DFT results

TiRhPtCu (Pmmm) / SG4 / ΔH_f: -0.7 eV atom⁻¹
C₆H₁₀N₂O₄ (Ibam), 3 GPa / r2SCANh / calculated band gap E_g: 2.1 eV